An In atom (bonded to 5 O; 3.31 Å from the defect) at an O vacancy holding one H (charge +1; as H on metal; the missing O was bonded to 2 In and 1 Zn; nearest metals Zn at 1.9 Å, In at 2.2 Å, In at 2.5 Å, Zn at 3.2 Å and In at 3.2 Å) in amorphous indium-zinc oxide (5:1 In:Zn) was studied in HSE06 on r²SCAN geometries (remark: such values missed their lab check, which had only other elements; a learned potential made the glass; the sign means little, as η is near 1), where its quadrupole coupling C_Q of ¹¹⁵In equals 181 MHz.